r²SCAN+U run on angelellite (Fe₄O₃(AsO₄)₂) (#2) finished: highest phonon frequency = 924 cm-1, highest longitudinal phonon frequency at gamma = 920 cm-1, mean phonon frequency = 394 cm-1, Debye temperature of the mean phonon frequency = 756 K, widest phonon gap = 115 cm-1, zero point energy = 73.3 meV/atom
r²SCAN+rVV10 run on Ba2ZnSnS5 (Cmc21) finished: highest phonon frequency = 352 cm-1, highest longitudinal phonon frequency at gamma = 352 cm-1, mean phonon frequency = 173 cm-1, Debye temperature of the mean phonon frequency = 332 K, widest phonon gap = 0 cm-1, zero point energy = 32.2 meV/atom
r²SCAN run on La₂ZnO₄ (#62) finished: highest phonon frequency = 673 cm-1, highest longitudinal phonon frequency at gamma = 673 cm-1, mean phonon frequency = 271 cm-1, Debye temperature of the mean phonon frequency = 520 K, widest phonon gap = 22 cm-1, zero point energy = 50.4 meV/atom
r²SCAN run on SnGe₇ (#215) (remark: may be too low, without LO-TO splitting) finished: highest phonon frequency = 275 cm-1
r²SCAN run on NaH (Fm-3m) finished: highest phonon frequency = 933 cm-1, highest longitudinal phonon frequency at gamma = 933 cm-1, mean phonon frequency = 447 cm-1, Debye temperature of the mean phonon frequency = 857 K, widest phonon gap = 295 cm-1, zero point energy = 83.1 meV/atom
r²SCAN run on Cr3SnN (P-4m2) finished: highest phonon frequency = 597 cm-1, mean phonon frequency = 235 cm-1, Debye temperature of the mean phonon frequency = 451 K, widest phonon gap = 121 cm-1, zero point energy = 43.7 meV/atom, isochoric specific heat at 298 K = 0.379 J/(g K)
r²SCAN run on AgCuIn₂S₄ (#82) finished: highest phonon frequency = 340 cm-1, highest longitudinal phonon frequency at gamma = 340 cm-1, mean phonon frequency = 180 cm-1, Debye temperature of the mean phonon frequency = 345 K, widest phonon gap = 69 cm-1, zero point energy = 33.5 meV/atom
r²SCAN run on ZrPdSn (F-43m) finished: highest phonon frequency = 215 cm-1, highest longitudinal phonon frequency at gamma = 215 cm-1, mean phonon frequency = 153 cm-1, Debye temperature of the mean phonon frequency = 293 K, widest phonon gap = 0 cm-1, zero point energy = 28.4 meV/atom
r²SCAN run on γ-Na₂BeF₄ (#62) finished: highest phonon frequency = 940 cm-1, highest longitudinal phonon frequency at gamma = 940 cm-1, mean phonon frequency = 331 cm-1, Debye temperature of the mean phonon frequency = 636 K, widest phonon gap = 203 cm-1, zero point energy = 61.6 meV/atom
r²SCAN run on pyrochlore Dy₂Ru₂O₇ (remark: may be too low, without LO-TO splitting) finished: highest phonon frequency = 715 cm-1
r²SCAN run on Sc₃Ga₅O₁₂ (#230) finished: highest phonon frequency = 795 cm-1, mean phonon frequency = 376 cm-1, Debye temperature of the mean phonon frequency = 721 K, widest phonon gap = 32 cm-1, zero point energy = 69.9 meV/atom, isochoric specific heat at 298 K = 0.553 J/(g K)
r²SCAN run on Cu₃SiO₄ (#121) (remark: has imaginary modes; may be too low, without LO-TO splitting) finished: highest phonon frequency = 869 cm-1
r²SCAN+rVV10 run on Na3Ca3AlSb4 (P63mc) finished: highest phonon frequency = 325 cm-1, highest longitudinal phonon frequency at gamma = 325 cm-1, mean phonon frequency = 139 cm-1, Debye temperature of the mean phonon frequency = 266 K, widest phonon gap = 37 cm-1, zero point energy = 25.8 meV/atom
r²SCAN+U run on Rb₃MnO₃ (#14) finished: highest phonon frequency = 630 cm-1, highest longitudinal phonon frequency at gamma = 627 cm-1, mean phonon frequency = 219 cm-1, Debye temperature of the mean phonon frequency = 420 K, widest phonon gap = 65 cm-1, zero point energy = 40.7 meV/atom
r²SCAN+U run on BaCo₃V₂O₈(OH)₂ (#166) (remark: has imaginary modes) finished: highest phonon frequency = 3224 cm-1, highest longitudinal phonon frequency at gamma = 3224 cm-1
r²SCAN+U run on VO2 (Pnma) finished: highest phonon frequency = 931 cm-1, mean phonon frequency = 412 cm-1, Debye temperature of the mean phonon frequency = 791 K, widest phonon gap = 89 cm-1, zero point energy = 76.7 meV/atom, isochoric specific heat at 298 K = 0.644 J/(g K) [observed: VO2 (semiconducting (low-temperature), P21/c): Debye temperature = 750 K (150 to 300 K, calorimetric, heat capacity)]